According to r²SCAN-D4/SMD//B3LYP-D4 with 12 explicit outer waters, the reaction [Ni(C3H4N2)2(H2O)4]²⁺ ⇌ [Ni(C3H4N2)2(OH)(H2O)3]⁺ + H⁺ in aqueous solution (ligand, in any protonation state: pyrazole) (remark: the same calculation in ωB97M-V/SMD missed its lab check; the method's mean absolute error on like measurements is 2.6 log units) has a dissociation constant (pKa, 25 °C) of 5.9.
According to ωB97M-V/SMD//B3LYP-D4 with 12 explicit outer waters, the proton dissociation step [Ce(C2H5NO2)(OH)(H2O)5]^3+ <=> [CeO(C2H5NO2)(H2O)5]^2+ + H^+ in water (ligand, in any protonation state: glycinate) (remark: this method missed its lab check; the method's mean absolute error on like measurements is 1.6 log units; a species may have a lower form) has a dissociation constant (pKa, 25 °C) of 0.4 and a ΔG°_rxn(25 °C) of 2.5 kJ mol⁻¹.
At the DLPNO-CCSD(T)/CBS//B3LYP-D4 plus ωB97M-V/SMD solvation with no outer waters and a literature proton hydration energy level, the acid dissociation [ScF2(H2O)4]⁺ ⇌ [ScF2(OH)(H2O)3] + H⁺ in water (remark: the same calculation in ωB97M-V/SMD missed its lab check; the method's mean absolute error on like measurements is 4.4 log units) shows a dissociation constant (pKa, 25 °C) of 6.7.
According to ωB97M-V/SMD//B3LYP-D4 with 12 explicit outer waters plus a DLPNO-CCSD(T) correction found without them, the formation of [TiO(C3H3O4)(H2O)3]⁺(aq) from [TiO(C3H4O4)(H2O)4]²⁺(aq) with release of H⁺ and H2O into solution (ligand, in any protonation state: malonate) (remark: the same calculation in ωB97M-V/SMD missed its lab check; the method's mean absolute error on like measurements is 1.9 log units) has a dissociation constant (pKa, 25 °C) of -3.9.
According to r²SCAN-D4/SMD//B3LYP-D4 with 12 explicit outer waters, the ionization of [As(C6H4O2)(OH)] in water to its conjugate base [AsO(C6H4O2)]⁻ and H⁺ (ligand, in any protonation state: catecholate) (remark: the same calculation in ωB97M-V/SMD missed its lab check; the method's mean absolute error on like measurements is 2.6 log units) has a dissociation constant (pKa, 25 °C) of 3.6.
At the PBE0-D3(BJ)/SMD//B3LYP-D4 with no outer waters and a literature proton hydration energy level, the dissociation of [Hg(C2H3N3)(H2O)5]²⁺ into [Hg(C2H3N3)(OH)(H2O)]⁺, H⁺ and 3 H2O in water (ligand, in any protonation state: 1,2,4-triazole) (remark: the same calculation in ωB97M-V/SMD missed its lab check; the method's mean absolute error on like measurements is 4.1 log units) shows a dissociation constant (pKa, 25 °C) of -5.7.
According to r²SCAN-D4/SMD//B3LYP-D4 with 12 explicit outer waters, the aqueous equilibrium [Ce(C2H7O7P2)(H2O)7]³⁺ ⇌ [Ce(C2H6O7P2)(H2O)7]²⁺ + H⁺ (ligand, in any protonation state: 1-hydroxyethane-1,1-diphosphonate) (remark: the same calculation in ωB97M-V/SMD missed its lab check; the method's mean absolute error on like measurements is 2.6 log units) has a dissociation constant (pKa, 25 °C) of -5.8.
At the DLPNO-CCSD(T)/CBS//B3LYP-D4 plus ωB97M-V/SMD solvation with no outer waters and a literature proton hydration energy level, the solution-phase equilibrium [Au(C2O4)(H2O)]⁻ ⇄ [Au(C2O4)(OH)]²⁻ + H⁺ (solvent: water) (ligand, in any protonation state: oxalate) (remark: the same calculation in ωB97M-V/SMD missed its lab check; the method's mean absolute error on like measurements is 4.4 log units) shows a dissociation constant (pKa, 25 °C) of 6.2.
According to ωB97M-V/SMD//B3LYP-D4 with 12 explicit outer waters, the aqueous-phase H⁺ dissociation step from C4H5O5⁻ to C4H4O5²⁻ (ligand, in any protonation state: L-malate) (remark: the method's mean absolute error on like measurements is 1.1 log units) has a dissociation constant (pKa, 25 °C) of 4.0 and a ΔG°_rxn(25 °C) of 22.8 kJ mol⁻¹.
At the ωB97M-V/SMD//B3LYP-D4 with no outer waters and a literature proton hydration energy level, the acid dissociation [Co(C2O4)(H2O)4]⁺ ⇌ [Co(C2O4)(OH)(H2O)3] + H⁺ in water (ligand, in any protonation state: oxalate) (remark: this method missed its lab check; the method's mean absolute error on like measurements is 4.1 log units) shows a dissociation constant (pKa, 25 °C) of -1.8 and a ΔG°_rxn(25 °C) of -10.0 kJ mol⁻¹.
According to r²SCAN-D4/SMD//B3LYP-D4 with 12 explicit outer waters, the aqueous-phase reaction In(C10H13N2O8)(H2O) + H2O → In(C10H12N2O8)(H2O)2⁻ + H⁺ (ligand, in any protonation state: ethylenediaminetetraacetate) (remark: the same calculation in ωB97M-V/SMD missed its lab check; the method's mean absolute error on like measurements is 2.6 log units) has a dissociation constant (pKa, 25 °C) of 2.0.
According to LC-ωPBE-D3(BJ)/SMD//B3LYP-D4 with no outer waters and a literature proton hydration energy, the acid dissociation [Ru(CH2N5)(H2O)5]⁺ ⇌ [Ru(CH2N5)(OH)(H2O)4] + H⁺ in water (ligand, in any protonation state: 5-aminotetrazolate) (remark: the same calculation in ωB97M-V/SMD missed its lab check; the method's mean absolute error on like measurements is 4.1 log units) has a dissociation constant (pKa, 25 °C) of 13.4.
According to PBE0-D3(BJ)/SMD//B3LYP-D4 with no outer waters and a literature proton hydration energy, the aqueous equilibrium [TaO(C6H4O2)(OH)2(H2O)]⁻ ⇌ [TaO(C6H4O2)(OH)3]²⁻ + H⁺ (ligand, in any protonation state: catecholate) (remark: the same calculation in ωB97M-V/SMD missed its lab check; the method's mean absolute error on like measurements is 4.1 log units) has a dissociation constant (pKa, 25 °C) of 13.1.
At the r²SCAN-D4/SMD//B3LYP-D4 with no outer waters and a literature proton hydration energy level, the aqueous deprotonation reaction [Ca(C4H5O6)(H2O)7]⁺ → [Ca(C4H4O6)(H2O)5] + H⁺ + 2 H2O (ligand, in any protonation state: L-tartrate) (remark: the same calculation in ωB97M-V/SMD missed its lab check; the method's mean absolute error on like measurements is 4.0 log units) shows a dissociation constant (pKa, 25 °C) of 0.8.
At the DLPNO-CCSD(T)/CBS//B3LYP-D4 plus ωB97M-V/SMD solvation with no outer waters and a literature proton hydration energy level, the acid dissociation [Au(NH2OH)(H2O)]⁺ ⇌ [Au(NH2OH)(OH)] + H⁺ in water (ligand, in any protonation state: hydroxylamine) (remark: the same calculation in ωB97M-V/SMD missed its lab check; the method's mean absolute error on like measurements is 4.4 log units) shows a dissociation constant (pKa, 25 °C) of 2.7.
According to ωB97M-V/C-PCM//B3LYP-D4 with no outer waters and a literature proton hydration energy, the aqueous equilibrium [Pt(C3H4N2)(H2O)3]²⁺ ⇌ [Pt(C3H4N2)(OH)(H2O)2]⁺ + H⁺ (ligand, in any protonation state: imidazole) (remark: the same calculation in ωB97M-V/SMD missed its lab check) has a dissociation constant (pKa, 25 °C) of -5.6.
According to PBE0-D3(BJ)/SMD//B3LYP-D4 with 12 explicit outer waters, the proton dissociation step [In(C3H4N2)2(H2O)4]^3+ <=> [In(C3H4N2)2(OH)(H2O)3]^2+ + H^+ in water (ligand, in any protonation state: imidazole) (remark: the same calculation in ωB97M-V/SMD missed its lab check; the method's mean absolute error on like measurements is 2.2 log units; a structure keeps a stray imaginary mode) has a dissociation constant (pKa, 25 °C) of 3.6.
At the ωB97M-V/C-PCM//B3LYP-D4 with no outer waters and a literature proton hydration energy level, the ionization of [Mn(SO4)(H2O)5] in water to its conjugate base [Mn(SO4)(OH)(H2O)4]⁻ and H⁺ (ligand, in any protonation state: sulfate) (remark: the same calculation in ωB97M-V/SMD missed its lab check) shows a dissociation constant (pKa, 25 °C) of 11.9.
According to PBE0-D3(BJ)/SMD//B3LYP-D4 with 12 explicit outer waters, the proton dissociation step [Ga(C3H4N2)2(H2O)4]^3+ <=> [Ga(C3H4N2)2(OH)(H2O)3]^2+ + H^+ in water (ligand, in any protonation state: imidazole) (remark: the same calculation in ωB97M-V/SMD missed its lab check; the method's mean absolute error on like measurements is 2.2 log units) has a dissociation constant (pKa, 25 °C) of 2.3.
At the r²SCAN-D4/SMD//B3LYP-D4 with 12 explicit outer waters level, the ionization of [Mn(C4H4O6)(H2O)3] in water to its conjugate base [Mn(C4H3O6)(H2O)3]⁻ and H⁺ (ligand, in any protonation state: L-tartrate) (remark: the same calculation in ωB97M-V/SMD missed its lab check; the method's mean absolute error on like measurements is 2.6 log units) shows a dissociation constant (pKa, 25 °C) of 5.4.
According to ωB97M-V/SMD//B3LYP-D4 with 12 explicit outer waters, the aqueous-phase reaction Ge(H2PO4)2(OH)2(H2O) + H2O → Ge(H2PO4)2(OH)3(H2O)⁻ + H⁺ (ligand, in any protonation state: phosphate) (remark: this method missed its lab check; the method's mean absolute error on like measurements is 1.6 log units; a species may have a lower form) has a dissociation constant (pKa, 25 °C) of 0.6 and a ΔG°_rxn(25 °C) of 3.6 kJ mol⁻¹.
At the r²SCAN-D4/SMD//B3LYP-D4 with 12 explicit outer waters level, the proton dissociation step [Ce(C4H5O6)(H2O)6]^3+ <=> [Ce(C4H4O6)(H2O)6]^2+ + H^+ in water (ligand, in any protonation state: L-tartrate) (remark: the same calculation in ωB97M-V/SMD missed its lab check; the method's mean absolute error on like measurements is 2.6 log units) shows a dissociation constant (pKa, 25 °C) of -5.0.
At the r²SCAN-D4/SMD//B3LYP-D4 with 12 explicit outer waters level, the dissociation of [Zr(H3SiO4)(OH)(H2O)6]²⁺ into [Zr(H3SiO4)(OH)2(H2O)3]⁺, H⁺ and 2 H2O in water (ligand, in any protonation state: silicate) (remark: the same calculation in ωB97M-V/SMD missed its lab check; the method's mean absolute error on like measurements is 2.6 log units) shows a dissociation constant (pKa, 25 °C) of 0.8.
According to DLPNO-CCSD(T)/CBS//B3LYP-D4 plus ωB97M-V/SMD solvation with no outer waters and a literature proton hydration energy, the ionization of [Sn(C3H2O4)(OH)2(H2O)2] in water to its conjugate base [Sn(C3H2O4)(OH)3(H2O)]⁻ and H⁺ (ligand, in any protonation state: malonate) (remark: the same calculation in ωB97M-V/SMD missed its lab check; the method's mean absolute error on like measurements is 4.4 log units) has a dissociation constant (pKa, 25 °C) of 0.7.
According to ωB97M-V/SMD//B3LYP-D4 with 12 explicit outer waters plus a DLPNO-CCSD(T) correction found without them, [Zn(CH2N5)(H2O)5]⁺ = [Zn(CH2N5)(OH)(H2O)3] + H2O + H⁺ (aqueous) (ligand, in any protonation state: 5-aminotetrazolate) (remark: the same calculation in ωB97M-V/SMD missed its lab check; the method's mean absolute error on like measurements is 1.9 log units) has a dissociation constant (pKa, 25 °C) of 5.6.
According to ωB97M-V/SMD//B3LYP-D4 with 12 explicit outer waters, the aqueous equilibrium [As(C2H3O2)(OH)2] ⇌ [AsO(C2H3O2)(OH)]⁻ + H⁺ (ligand, in any protonation state: acetate) (remark: this method missed its lab check; the method's mean absolute error on like measurements is 1.6 log units) has a dissociation constant (pKa, 25 °C) of 8.5 and a ΔG°_rxn(25 °C) of 48.7 kJ mol⁻¹.
At the r²SCAN-D4/SMD//B3LYP-D4 with no outer waters and a literature proton hydration energy level, the aqueous equilibrium [As(C2H4NO2)(OH)5]⁻ ⇌ [AsO3(C2H4NO2)]²⁻ + 2 H2O + H⁺ (ligand, in any protonation state: glycinate) (remark: the same calculation in ωB97M-V/SMD missed its lab check; the method's mean absolute error on like measurements is 4.0 log units) shows a dissociation constant (pKa, 25 °C) of 10.6.
At the DLPNO-CCSD(T)/CBS//B3LYP-D4 plus ωB97M-V/SMD solvation with no outer waters and a literature proton hydration energy level, the dissociation of [Hg(NH2OH)(H2O)5]²⁺ into [Hg(NH2OH)(OH)(H2O)2]⁺, H⁺ and 2 H2O in water (ligand, in any protonation state: hydroxylamine) (remark: the same calculation in ωB97M-V/SMD missed its lab check; the method's mean absolute error on like measurements is 4.4 log units) shows a dissociation constant (pKa, 25 °C) of -5.6.
At the ωB97M-V/SMD//B3LYP-D4 with no outer waters and a literature proton hydration energy level, the acid dissociation [Pt(C5H7O2)(H2O)2]⁺ ⇌ [Pt(C5H7O2)(OH)(H2O)] + H⁺ in water (ligand, in any protonation state: acetylacetonate) (remark: this method missed its lab check; the method's mean absolute error on like measurements is 4.1 log units; a structure keeps a stray imaginary mode) shows a dissociation constant (pKa, 25 °C) of 2.7 and a ΔG°_rxn(25 °C) of 15.2 kJ mol⁻¹.
At the PBE0-D3(BJ)/SMD//B3LYP-D4 with 12 explicit outer waters level, the proton dissociation step [Ga(C2H3N3)2(H2O)4]^3+ <=> [Ga(C2H3N3)2(OH)(H2O)3]^2+ + H^+ in water (ligand, in any protonation state: 1,2,4-triazole) (remark: the same calculation in ωB97M-V/SMD missed its lab check; the method's mean absolute error on like measurements is 2.2 log units; a structure keeps a stray imaginary mode) shows a dissociation constant (pKa, 25 °C) of -0.2.
At the ωB97M-V/SMD//B3LYP-D4 with 12 explicit outer waters level, the acid dissociation [Au(C3H4N2)(H2O)]⁺ ⇌ [Au(C3H4N2)(OH)] + H⁺ in water (ligand, in any protonation state: imidazole) (remark: this method missed its lab check; the method's mean absolute error on like measurements is 1.6 log units) shows a dissociation constant (pKa, 25 °C) of 4.7 and a ΔG°_rxn(25 °C) of 26.7 kJ mol⁻¹.
According to r²SCAN-D4/SMD//B3LYP-D4 with 12 explicit outer waters, the aqueous-phase process [Ca(C2H4NO2)(H2O)5]⁺ + H2O → [Ca(C2H4NO2)(OH)(H2O)5] + H⁺ (ligand, in any protonation state: glycinate) (remark: the same calculation in ωB97M-V/SMD missed its lab check; the method's mean absolute error on like measurements is 2.6 log units) has a dissociation constant (pKa, 25 °C) of 9.6.